Compound; System; Method; Remark; Result
amorphous Al₂O₃ with 7.2×10¹⁴ OH/cm²; "reaction O-[C4H12NSi]* + WCl5 → O-WCl4* + [C4H12NSi]Cl at a full inhibitor layer of bis(dimethylamino)dimethylsilane (bound by SiMe2(NMe2)2 + H* → SiC4H12N* + C2H7N; 1.8 per nm²), less one molecule per cell,, 1.11 nm² cell"; optB88-vdW//r²SCAN+rVV10; "not checked against measurements; an unconfirmed saddle; one patch of a glass that a learned potential made; other bonds change too; the slab has a lower form"; "transition-state energy (relative to the separated reactants) -1.12 eV; activation barrier (from the adsorbed state) 0.81 eV"
amorphous indium gallium zinc oxide with an atomic ratio of In:Ga:Zn = 1:4:1; "O atom (bonded to 2 Ga and 1 Zn; 2.90 Å from the defect) at interstitial H (charge +1; as a hydroxyl; nearest metals Ga at 2.4 Å, Ga at 2.6 Å, In at 2.6 Å, Ga at 2.8 Å and Ga at 2.9 Å)"; r²SCAN; "such values missed their lab check; a learned potential made the glass; includes a lasting rearrangement of the glass"; "quadrupole coupling C_Q of ¹⁷O 4.63 MHz; field-gradient asymmetry η 0.47"
polar Pca2₁ phase of HfO₂ with 3.12 cat.% Ba and compensating vacancies on 1.56% of O sites; (001) film at +1% biaxial strain, one quasi-random Hf31BaO63 cell, uniform polarization reversal with the polar and spacer layers swapping roles; LDA; "the same calculation in r2SCAN+rVV10 missed its lab check; real films switch at far lower fields"; "intrinsic coercive field from the path's steepest slope (forward) 19.3 MV/cm; intrinsic coercive field from the path's steepest slope (backward) 12.3 MV/cm"
isolated system of one neutral nitrogen atom and one neutral ruthenium atom; lowest electronic state found, relative to the separate atoms; scalar-relativistic PBE0; not checked against measurements; "interaction energy (0.15 Å apart) 10106.2 eV; interaction energy (0.2 Å apart) 5946.7 eV; interaction energy (0.25 Å apart) 3740.4 eV; interaction energy (0.3 Å apart) 2443.8 eV; interaction energy (0.35 Å apart) 1657.6 eV; interaction energy (0.4 Å apart) 1165.8 eV"
amorphous Si3N4 with 4.3 F and 4.3 NH per nm²; (cyclopentadienyl)tris(dimethylamido)hafnium adsorbed, 1.16 nm² cell, gas at 10 Pa; transition-state theory on r²SCAN+rVV10; "not checked against measurements; one patch of a glass that a learned potential made; the adsorbed molecule has a nearly broken bond; the slab has a lower form"; log10 of the equilibrium fractional coverage by the intact molecule, ignoring reactions (250 °C) -9.0
bare Cu(111); "reaction [C4H9S]* + AlMe3 → Me* + [C4H9S]AlMe2 (AlMe3 = trimethylaluminium) at a full inhibitor layer of butanethiol (bound by BuSH → C4H9S* + ½ H2; 6.1 per nm²), 1.48 nm² cell, gas at 10 Pa"; transition-state theory on optB88-vdW//r²SCAN+rVV10; "not checked against measurements; a higher saddle may lie on the way; from a constrained structure, not a true saddle; with estimated vibrations"; "log10 of the net rate per site in s⁻¹, ignoring competing reactions (150 °C) -28.9; log10 of the net rate per site in s⁻¹, ignoring competing reactions (250 °C) -23.5; log10 of the net rate per site in s⁻¹, ignoring competing reactions (350 °C) -19.7"
OH-terminated α-cristobalite SiO₂(101) with 4.9 single Si-OH groups per nm²; band of the O-H stretch of OH bonded to Hf and Si (one mode per cell) at the reacting site after the step O-HfCl3* + NH3 → O-HfCl2(NH2)* + HCl (earlier: HfCl4 binds at O-H and loses Cl as HCl), 1.6 nm² cell; rev-vdW-DF2; the product may have lower forms; mean length of the stretching bonds 0.982 Å
first transition state in the aqueous cleavage of the Si-Cl bond of SiCl(OH)2-Cl by HF; "3 further explicit waters, etchant at 1 mol/L, associative path; at this point: Si-F forms and 2 H transfers"; B3LYP-D4/C-PCM; -; "Si-Cl distance (bond to the leaving group) 2.076 Å; magnitude of the imaginary frequency 219 cm-1; Si-F distance (forming bond) 2.282 Å; angle between the forming bond and the bond to the leaving group 84 degrees"